formula & symmetry & theory & result \\
\hline
YInSe$_3$ & Pnma & HSE06 & calculated smallest valence-to-conduction band separation at the same k-point 1.33 eV \\
BeSO$_4$ & I-4 & HSE06 & calculated smallest valence-to-conduction band separation at the same k-point 9.56 eV \\
Tl$_2$SeBr$_6$ & I4/m & HSEsol & calculated smallest valence-to-conduction band separation at the same k-point 2.73 eV; calculated E$_g$^SOC 2.36 eV; ρ$_{calc}$ 5.93 g/cc; ΔE vs. competing phases 7 meV atom⁻¹ \\
ordered ZnSe$_{0.75}$S$_{0.25}$ & R3m & r²SCAN+rVV10 & calculated smallest valence-to-conduction band separation at the same k-point 1.92 eV \\
LiAlTe2 & I-42d & r²SCANh & calculated smallest valence-to-conduction band separation at the same k-point 3.25 eV; calculated E$_g$^SOC 3.03 eV; ρ$_{calc}$ 4.00 g/cc; ΔE vs. competing phases -59 meV atom⁻¹ \\
zinc-blende BePo & F-43m & HSE06 & calculated smallest valence-to-conduction band separation at the same k-point 2.46 eV \\
Ba$_2$SrMoO$_6$ & P2$_1$/c & HSE06 & calculated smallest valence-to-conduction band separation at the same k-point 3.69 eV \\
BaP$_2$ & P2$_1$/c & HSE06 & calculated smallest valence-to-conduction band separation at the same k-point 1.12 eV \\
AgAlSeS & Cc & r2SCAN & calculated smallest valence-to-conduction band separation at the same k-point 2.12 eV \\
BaY2PdO5 & P4/mbm & r2SCAN & calculated smallest valence-to-conduction band separation at the same k-point 2.63 eV \\
Ba$_2$Mg$_3$F$_{10}$ & C2/m & HSE06 & calculated smallest valence-to-conduction band separation at the same k-point 9.50 eV \\
MgHg3Te4 & P-43m & HSE06 & calculated smallest valence-to-conduction band separation at the same k-point 0.70 eV \\